[DFT (LDA)] wurtzite-type Zn₀.₆₇Mg₀.₃₃O containing 4.17 at.% substitutional sulfur on an anion basis, stress-free, single Zn₃₂Mg₁₆O₄₆S₂ special quasirandom structure, lowest-barrier path found without constraints for polarization reversal in 48 formula units (remark: not checked against measurements): ΔEsw (switching barrier) = 59.0 meV per formula unit
[r2SCAN + T-matrix] monoclinic HfO₂, P on the O site (PO), net defect charge -1, phosphorus shifted from the triply coordinated oxygen position on relaxation (remark: not checked against measurements; the defect's scattering is probably a little low; a charged defect's resonance can depend on the cell's size; the host's anharmonic force constants fit less well than usual): lowest phonon resonance frequency (sharp or broad resonance) in the scattering phase shifts = 2.4 THz
[harmonic transition-state theory on rev-vdW-DF2] CCCHCCF* → CCCHCC* + F* on Al/Cu-terminated θ-CuAl₂(101) (remark: this method missed its lab check on barriers): log10 of the forward rate constant in s⁻¹ at 200 °C = 8.3, log10 of the forward rate constant in s⁻¹ at 300 °C = 9.0, log10 of the forward rate constant in s⁻¹ at 400 °C = 9.5, lg(k_rev/s⁻¹) at 300 °C, site-normalised, unit coverages = -7.3
[r2SCAN+rVV10] single Co adatom on α-cristobalite SiO2(101) with 4.9 Si-H per nm², prior to any reaction with the substrate (remark: this method missed its lab check; rests on an intact structure that is metastable against reacting with the surface): −E_ads, relative to the free atom (positive for stable adsorption) = 0.44 eV
[r2SCAN+rVV10] bare Mo(110), band of the W-F stretch of F bonded to Mo and W (2 modes per cell) at the reacting site after the step WF6 → WF5* + F*, 1.1 nm² cell (remark: such values missed their lab check in r2SCAN+rVV10; the product may have lower forms): harmonic wave number of the lowest-energy mode in the band = 499 cm^-1, highest harmonic frequency in the band = 517 cm^-1
[PBE0-D3(BJ)/SMD//B3LYP-D4] cleavage of the Ge–Si bond by aqueous OH⁻ in the Ge(SiH₃)(OH)F-SiH₃ cluster model of SiGe, associative attack at 1 molar etchant, with 3 more water molecules included explicitly (remark: this method missed its lab check): Gibbs free energy of the product complex relative to the separated reactants at 25 °C = -28.5 kJ mol⁻¹
[RPBE//rev-vdW-DF2] reaction IrCp(CO)2* → IrCp(CO)* + CO* on Ir(211) precovered with 7.7 CO per nm², simulation cell of 1.82 nm² in the surface plane (remark: an adsorbate's ring lies on the surface, and has nearly left its metal; an adsorbed state may be short-lived; the reactant is unbound in this method, so this means little): activation energy from the adsorbed reactant = 0.08 eV
[DFT-r2SCAN] amorphous In-Ga mixed oxide with a molar In-to-Ga ratio of 1:1, O atom (bonded to 1 In and 2 Ga; 1.59 Å from the defect) at interstitial H (charge +1; as a hydroxyl; nearest metals Ga at 2.4 Å, In at 2.6 Å, In at 2.6 Å, In at 2.7 Å and In at 2.9 Å) (remark: such values missed their lab check; a learned potential made the glass): ¹⁷O C_Q = 3.10 MHz, electric-field-gradient (EFG) asymmetry η = 0.61